First-principles data

According to optB88-vdW//r²SCAN+rVV10, the reaction O-[C3H9Si]* + Hf(NMe2)4 → O-Hf(NMe2)3* + [C3H9Si]NMe2 (Hf(NMe2)4 = tetrakis(dimethylamido)hafnium) at a full inhibitor layer of (dimethylamino)trimethylsilane (bound by SiMe3(NMe2) + H* → SiC3H9* + C2H7N; 3.4 per nm²), less one molecule per cell, on a-TiO2 with an OH site density of 4.1 sites/nm² (1.46 nm² of surface per supercell) (remark: not checked against measurements; an unconfirmed saddle; one patch of a glass that a learned potential made) has a saddle-point energy relative to the isolated reactants of 0.82 eV and an activation barrier relative to the adsorbed state of 1.98 eV. At the LDA level, 4H-PrScO3 (stress σ = 0) (remark: not checked against measurements; the 4H hexagonal cell's phonons weren't tested) shows an energy difference ΔE relative to the perovskite structure of 669.8 meV per formula unit. At the RPBE//rev-vdW-DF2 level, the reaction MoO2Cl2(g) + 2 NH3(g) → Mo(s) + N2(g) + 2 HCl(g) + 2 H2O(g) (remark: this method missed its lab check, putting depositions too far uphill) shows a ΔE_elec of reaction of 2.35 eV, a Gibbs free energy change at 200 °C for gaseous reactants and products each at 1 bar of 0.87 eV, a Gibbs free energy change at 300 °C for gaseous reactants and products each at 1 bar of 0.61 eV and a Gibbs free energy change at 400 °C for gaseous reactants and products each at 1 bar of 0.35 eV. At the r²SCAN+rVV10 level, an isolated Cu atom on a single MoSe2 layer (unreacted with the surface) (remark: this method missed its lab check) shows an energy gain on adsorption of an isolated atom, E(slab) + E(free atom) − E(adatom/slab) of 1.62 eV.